First-principles data

MACE-MPA-0 (machine-learned potential) run on CdMgSi₂As₄ [I-4] finished: formation energy = -0.22 eV atom⁻¹
r2SCAN+D3(BJ) run on Pt₄SnS₇Se₃ [P3m1], at 6 GPa finished: relative change in volume ΔV/V_0 = -11.10 %
ωB97X run on rubidium lead telluride (Rb₂PbTe₂) [Ibam], (001) biaxial strain, ε_∥ = +1.5%, ε_⊥ = 0 finished: calculated E_gap = 5.38 eV
PBEsol run on otavite (cadmium carbonate) [R-3c] finished: total (electronic + ionic) dielectric constant = 10.1